S-decorated O vacancy near the interface of amorphous SiO2 on amorphous InGaZnO4, at a depth of 6.4 Å in amorphous InGaZnO4 from interface 1 | HSE06 hybrid DFT (remark: one site in one model; this method missed its lab check) | isotropic S-33 hyperfine coupling constant of the atom with the largest spin density, charge state +3 50.9 MHz